Simulation summary

Formula	Symmetry	Case	Theory	Remark	Result
aluminium nitride (AlN)	-	C_N–O_N center, charge -1, spin 1/2, about Cs symmetry, nucleus: Al with 3 N at 1.90 to 1.95 Å and 1 O at 2.02 Å, with the most spin, mean of 2 alike	r2SCAN on HSE06 geometries	this charge is never the stable one	²⁷Al CQ 8.39 MHz; net spin within the atom's Voronoi cell 0.208 electrons
alpha-Al2O3	R-3c	Hg on Al's site, charge +1, spin 1, about C3 symmetry, nucleus: Al with 6 O at 1.82 to 1.97 Å, 2.9 Å from the atom with the most spin, mean of 3 alike	HSE	-	²⁷Al CQ -2.97 MHz; asymmetry parameter of the electric-field-gradient (EFG) tensor 0.22; net spin within the atom's Voronoi cell -0.004 electrons; local s-channel spin population (PAW-sphere projection) -0.001 electrons; p-orbital spin population in the atom's PAW sphere -0.002 electrons; d-orbital spin population in the atom's PAW sphere -0.001 electrons